Calculated properties

Formula, Symmetry, Method, Result
Cd11Zn4NbTe16, Fmm2, r2SCAN+rVV10, incompressibility 44 GPa
V2TcRu, "Fm-3m, no. 225", r2SCAN meta-GGA, crystal density 9.27 g cm⁻³; energy relative to the most stable decomposition products 5 meV per atom; cohesive energy per atom 5.86 eV per atom; density of states at the Fermi level 0.82 per eV per atom